Simulation summary

W on Ga's site near the interface of amorphous Al2O3 on β-Ga2O3(-201), 0.3 Å into the β-Ga2O3 from interface 1
functional: r²SCAN
remark: one site in one model; one charge is only metastable
defect transition energy (+1/0) measured upward from the top of the β-Ga2O3 valence band: 3.76 eV